DFT results

When MnSb2Se5 (P21/m) is calculated with the learned potential PET-OMATPES, at its own relaxed structure and not DFT's, the V0 (MLIP-relaxed structure) is 27.34 A^3/atom, the formation energy from a machine learning potential at its own optimized geometries is -0.423 eV/atom and the MLIP energy above competing phases (MLIP-relaxed structures) is 37 meV/atom.